formula & symmetry & system & theory & remark & result \\
\hline
GaN (gallium nitride) & P6$_{3}$mc & Ni_Ga at an (a+c)-type threading mixed dislocation, slip vector 1/3⟨11-23⟩, slip plane (1-100), line sense [0001], minimum-energy core found, single defect in a cell 10.4 Å long along the line & DFT-r2SCAN & not checked against measurements & transition level above the bulk valence band (0/-1, at the core) 1.47 eV; transition level above the bulk valence band (0/-1, in the bulk) 1.51 eV \\
SiC (silicon carbide) & P6$_{3}$mc & F substituting for C at the 30° C-core basal Shockley partial, 4H polytype, Burgers vector 1/3⟨1-100⟩, line along ⟨11-20⟩, glide plane (0001), core structure: glide set, with its core atoms paired along the line, one defect per 12.3 Å of line & DFT-r2SCAN & not checked against measurements & transition level above the bulk valence band (+2/+1, at the core) 0.63 eV; transition level above the bulk valence band (+1/-1, at the core) 1.46 eV; transition level above the bulk valence band (+3/+1, in the bulk) 0.74 eV; transition level above the bulk valence band (+1/0, in the bulk) 2.42 eV; transition level above the bulk valence band (0/-1, in the bulk) 2.60 eV \\
Si (silicon) & Fd-3m & interstitial silicon atom at a 90° Shockley partial dislocation, Burgers vector 1/6⟨112⟩, line along ⟨110⟩, glide plane (111), core structure: glide set, with the double-period reconstruction, one defect per 15.4 Å of line & HSE06 on r2SCAN geometries & not checked against measurements & transition level above the bulk valence band (0/-1, in the bulk) 0.96 eV \\
GaAs (gallium arsenide) & F-43m & Mg_Ga at the As core of the perfect 60° dislocation, Burgers vector 1/2⟨110⟩, line along ⟨110⟩, glide plane (111), core structure: glide set, with a 5/7 ring and a single period, one defect per 16.0 Å of line & HSE06 on r2SCAN geometries & not checked against measurements; includes the potential of a charged line, which depends on the cell & transition level above the bulk valence band (+1/-1, at the core) 0.54 eV \\